Task: estimate the GGA-PBEsol result for In5CuY (P4/mmm).
Answer: softest optical mode frequency at q = 0 (negative if unstable) 62.45 cm⁻¹

Task: estimate the GGA-PBEsol result for NbTaCN (Pmm2).
Answer: calculated E_g 0.00 eV

Task: estimate the MACE-MPA-0 (machine-learned potential) result for PdSr2 (Fm-3m).
Answer: softest optical mode frequency at q = 0 (negative if unstable) 92.10 cm⁻¹

Task: estimate the LAK result for Mo2LaB2N (I4/mmm).
Answer: heat of formation -0.55 eV atom⁻¹